DFT results

formula & system & method & remark & result \\
\hline
wurtzite gallium(III) nitride & interstitial ruthenium, μ$_{tot}$(q = +1) = 1 μB, μ$_{tot}$(q = 0) = 0 μB, q = 0 in a metastable atomic configuration & HISS & one charge is never the lowest (negative U); a lower electronic state was found; such values missed their lab check & relaxation energy (charge +1, from the geometry of charge 0) 1.38 eV; Huang Rhys factor (charge +1, from the geometry of charge 0) 62; effective phonon energy (charge +1, along the +1/0 configuration coordinate) 20 meV; relaxation energy (charge 0, from the geometry of charge +1) 1.23 eV; Huang Rhys factor (charge 0, from the geometry of charge +1) 58; effective phonon energy (charge 0, along the +1/0 configuration coordinate) 19 meV \\
gaseous SnCl3(NEt2) & name: trichloro(diethylamido)tin & ωB97M-V without VV10//ωB97X-D3(BJ) & - & dipole moment 3.36 D \\
2×1-reconstructed Si(001) with rebonded SB steps, otherwise H-terminated & reaction SiH4(g) → SiH3* + H* (dissociative adsorption) at the two atoms of the upper terrace's last dimer (bare Si and bare Si), slab model with a 4.73 nm² lateral cell & HSE06-D3(BJ)//r2SCAN+rVV10 with a CCSD(T) cluster correction & r2SCAN+rVV10 missed its lab check on barriers & activation barrier (from the adsorbed state) 0.48 eV; transition-state energy (relative to the separated reactants) 0.20 eV; reverse barrier 2.37 eV; overall barrier (largest rise from any state to a later one) 0.48 eV \\
detachment of C$_{2}$H$_{5}$ from surface-bound Al(C$_{2}$H$_{5}$), with both C$_{2}$H$_{5}$ and Al staying adsorbed, on Al/Rh-terminated RhAl(110) & - & harmonic transition-state theory on optB88-vdW//rev-vdW-DF2 & the same calculation in rev-vdW-DF2 missed its lab check on barriers & log10 of the forward rate constant in s⁻¹ (200 °C) -2.1; log10 of the forward rate constant in s⁻¹ (300 °C) 0.4; log10 of the forward rate constant in s⁻¹ (400 °C) 2.1; log10 of the backward rate constant in s⁻¹ (300 °C, per site at unit coverages) 8.6 \\